DFT results

aqueous oxidation of the Si-As bond of Si(OH)3-AsH2 (a cluster model of arsenic-doped silicon) by H2O2, microsolvated by 3 additional H2O, c(etchant) = 1 mol/L, oxidation in multiple steps; ωB97M-V/SMD//B3LYP-D4 (remark: this method missed its lab check); relative electronic energy of the product complex (separated reactants set to zero) -447.6 kJ/mol
OH⁻ attack on SiH(SiH3)2-H (a cluster representing silicon) with Si–H cleavage in water, 4 additional explicit water molecules, 1 M etchant, associative mechanism; ωB97M-V/SMD//B3LYP-D4 (remark: this method missed its lab check); relative electronic energy of the product complex (separated reactants set to zero) -87.6 kJ/mol
aqueous cleavage of the Ge-Ge bond of Ge(GeH3)(OH)2-GeH3 (a cluster model of germanium) by HF with H3O⁺, with 3 extra water molecules treated explicitly, 1 mol L⁻¹ preassembled etchant, via an associative pathway; ωB97M-V/SMD//B3LYP-D4 (remark: this method missed its lab check); relative electronic energy of the product complex (separated reactants set to zero) -76.0 kJ/mol